crystal & space group & theory & remark & top zone-centre optical mode [1/cm] \\
\hline
Sc$_2$Tl$_2$SSe$_3$ & P3m1 & PET-OMAD-S (machine-learned potential) & without LO-TO splitting & 306 \\